First-principles data

H_i in amorphous InGaZnO4, 168-atom model no. 3, EF = E_CBM, chemical potential from ½H2 / DD-PBE0 (remark: a learned potential made the glass; not checked against measurements; includes a lasting rearrangement of the glass) / formation energy of a hydroxyl with two nearby trapped electrons at the most stable site in charge state -1: -0.75 eV